Cu$_3$Zn$_2$Si in No. 194 was studied in DFT (r2SCAN), where its ⟨q$_{Bader}$⟩(Cu) equals -0.24 e, its ⟨q$_{Bader}$⟩(Zn) equals 0.40 e and its ⟨q$_{Bader}$⟩(Si) equals -0.09 e.
Within DFT (r2SCAN), Hf3Zr2NbN6 in C2/m is found to have a perceptual lightness L* of 92, a CIELAB a* of -1, a b* value of 7 and a CIE 1976 a,b chroma of 7.